formula & symmetry & case & method & remark & ionization energy [eV] \\
\hline
Bi2Sb2S3Te3 & - & neutral S vacancy (next to 1 Bi and 2 Sb) in a sheet, 20-atom cell & DFT-PBEsol & doubtful & 4.76 \\
Hf3Zr2Se10 & - & neutral Hf-on-Zr antisite in a sheet, 30-atom cell & DFT-PBEsol & - & 5.48 \\
NaAlSe2(110) surface & I-42d, No. 122 & 9.4 Å thick layer & DFT-PBEsol & doubtful: this method may have relaxed the cell to another structure than the given one & 5.47 \\
HgGeSe(11-20) surface & P3m1, No. 156 & 7.9 Å thick layer & DFT-HSE06 & doubtful: this k-mesh is coarse for a metal & 4.94 \\
Rb3LuF6(010) surface & C2/m, No. 12 & 9.9 Å thick layer & DFT-HSE06 & - & 8.74 \\
Hf2SnSe5Te & Cm, No. 8 & atomically thin sheet, layer number N = 1 & DFT (LDA) & doubtful & 5.67 \\
SrCuInS3(010) surface & P2_1/m, No. 11 & 7.8 Å thick layer & DFT-PBEsol & - & 4.94 \\
antifluorite lithium oxide(311) surface & - & 13.8 Å thick layer & DFT-HSE06 & - & 5.12 \\
ordered PtS0.5Se1.5 & - & atomically thin sheet & DFT-PBEsol & - & 5.84 \\
SrSnF6(001) surface & Fm-3m, No. 225 & 17.5 Å thick layer & DFT (LDA) & - & 9.37 \\
ZrTiO4 & C2/m & (001) surface, 14.4 Å film & DFT-PBEsol & - & 6.28 \\
Zr3Se4Te2 & - & S_Te in a sheet, x_S = 10% & DFT-r2SCAN & - & 5.38 \\
ordered In0.25Ga0.75Se0.75S0.25 & - & v_Se⁰ (next to 1 Ga and 2 In) in a sheet, 32-site supercell & BLYP & doubtful & 5.19 \\
InAl4P2As3 & Cm & (010) surface, 8.0 Å film & r²SCAN+D3(BJ) & - & 5.73 \\
Na2ZnSiSe4(100) surface & I-4, No. 82 & 16.6 Å thick layer & DFT-r2SCAN & - & 6.02 \\
MgGa2GeO6(100) surface & C2/c, No. 15 & 8.3 Å thick layer & DFT (LDA) & - & 7.69 \\